Simulation summary

We ran optB88-vdW on rhombohedral Na<sub>3</sub>AsSe<sub>3</sub> (R3c) (remark: doubtful: it includes the strain energy of another functional's geometry) and found that its formation energy from the elements is -0.83 eV/atom. We ran SevenNet-l3i5 (machine-learned potential) on Ca2ZnSn2 (C2/m) and found that its formation energy from the elements is -0.56 eV/atom. When trigonal VTaCSe<sub>2</sub> (P3m1) is calculated with LDA (remark: doubtful: it includes the strain energy of another functional's geometry), the formation energy from the elements is -0.77 eV/atom. We ran optB88-vdW on orthorhombic Sc<sub>3</sub>Sb<sub>2</sub>Se (Immm) and found that its formation energy from the elements is -1.24 eV/atom. When CuMoSe3Te (Pm) is calculated with r2SCAN+rVV10 (remark: doubtful: it includes the strain energy of another functional's geometry), the formation energy from the elements is -0.17 eV/atom. When trigonal ordered Cs<sub>0.5</sub>Rb<sub>0.5</sub>Te<sub>0.5</sub>Se<sub>0.5</sub> (P3m1) is calculated with r²SCAN, the formation energy from the elements is -1.08 eV/atom. We ran MACE-MPA-0 (machine-learned potential) on triclinic ordered InSn<sub>0.5</sub>Ge<sub>0.5</sub>Te<sub>2</sub> (P1) and found that its formation energy from the elements is -0.26 eV/atom. We ran OFR2 on tetragonal Sc<sub>2</sub>PtAl<sub>4</sub>Sn<sub>2</sub> (I4/mmm) (remark: doubtful: it includes the strain energy of another functional's geometry) and found that its formation energy from the elements is -0.63 eV/atom. We ran vdW-DF-cx on cubic Zr<sub>4</sub>IrRh<sub>3</sub>As<sub>4</sub> (P-43m) (remark: doubtful: it includes the strain energy of another functional's geometry) and found that its formation energy from the elements is -0.97 eV/atom. When orthorhombic Hf<sub>2</sub>NbC<sub>2</sub>N (Imm2) is calculated with RPA@r2SCAN, the formation energy from the elements is -1.18 eV/atom. When Zn2HfSnO6 (R3) is calculated with r²SCAN, the formation energy from the elements is -2.37 eV/atom. When CdZr3N (Cmcm) is calculated with MACE-MPA-0 (machine-learned potential), the formation energy from the elements is -0.82 eV/atom. We ran GGA-PBEsol on tetragonal Ba<sub>2</sub>LiAg<sub>3</sub>Al<sub>4</sub> (P-4m2) and found that its formation energy from the elements is -0.18 eV/atom. When post-aragonite CaCO<sub>3</sub> (Pmmn) is calculated with r²SCAN, the formation energy from the elements is -2.32 eV/atom. Experimentally, CaCO3 (marble (calcite), R-3c) has a formation enthalpy of -2.502 eV/atom (298 K). We ran RPA@PBEsol on NbV3CN3 (P3m1) (remark: doubtful: it includes the strain energy of another functional's geometry) and found that its formation energy from the elements is -0.83 eV/atom. We ran GGA-PBEsol on tetragonal FeIr<sub>2</sub>Al<sub>4</sub> (P4<sub>2</sub>/mmc) and found that its formation energy from the elements is -0.64 eV/atom. When monoclinic AgOF (C2/m) is calculated with r²SCAN, the formation energy from the elements is -0.63 eV/atom. When tetragonal Ca<sub>6</sub>CTeCl<sub>6</sub> (P4/mmm) is calculated with r²SCAN, the formation energy from the elements is -1.97 eV/atom. When orthorhombic Al<sub>5</sub>N<sub>3</sub>PAs (C222) is calculated with GGA-PBEsol, the formation energy from the elements is -0.83 eV/atom. We ran GGA-PBEsol on triclinic Fe<sub>4</sub>Co<sub>6</sub>NiPd<sub>5</sub> (P-1) and found that its formation energy from the elements is 0.09 eV/atom. When tetragonal ordered MgSn<sub>0.5</sub>Si<sub>0.5</sub>N<sub>2</sub> (I-4) is calculated with r2SCAN+D3(BJ) (remark: doubtful: it includes the strain energy of another functional's geometry), the formation energy from the elements is -0.95 eV/atom. When cubic Mg<sub>3</sub>SiO (Pm-3m) is calculated with RPA@r2SCAN, the formation energy from the elements is -1.15 eV/atom. We ran HSE on orthorhombic ScAl<sub>2</sub>BP<sub>4</sub> (Imm2) (remark: doubtful: it includes the strain energy of another functional's geometry) and found that its formation energy from the elements is -0.28 eV/atom. When Sc2Ge2O7 (C2/c) is calculated with r²SCAN, the formation energy from the elements is -2.79 eV/atom. We ran r²SCAN on tetragonal CrAu<sub>3</sub> (I4/mmm) and found that its formation energy from the elements is -0.08 eV/atom. When orthorhombic Sc<sub>4</sub>BiTe<sub>3</sub> (Pmmm) is calculated with MACE-MPA-0 (machine-learned potential), the formation energy from the elements is -1.02 eV/atom. We ran LAK on rhombohedral TiVCN (R3m) (remark: doubtful: it includes the strain energy of another functional's geometry) and found that its formation energy from the elements is -1.11 eV/atom. We ran HSE on rhombohedral NbSnPtSe<sub>6</sub> (R3) (remark: doubtful: it includes the strain energy of another functional's geometry) and found that its formation energy from the elements is -0.51 eV/atom. When tetragonal ordered Zn<sub>0.25</sub>Cd<sub>0.5</sub>Hg<sub>0.25</sub>S (I-42m) is calculated with PET-OMat-S (machine-learned potential), the formation energy from the elements is -0.55 eV/atom. We ran RPA@r2SCAN on orthorhombic TiMo<sub>3</sub> (Immm) and found that its formation energy from the elements is -0.11 eV/atom. We ran r²SCAN on monoclinic Cd<sub>3</sub>Zn<sub>4</sub>Te<sub>7</sub> (Cm) and found that its formation energy from the elements is -0.56 eV/atom. When orthorhombic SrHgF<sub>4</sub> (Cmcm) is calculated with HSE, the formation energy from the elements is -2.67 eV/atom.